Simulation summary

Within MACE-MPA-0 (machine-learned potential), Zr3Nb2MoN6 (space group P3m1, No. 156) is found to have a lowest zone-centre optic mode frequency (negative when imaginary) of 45.17 cm-1.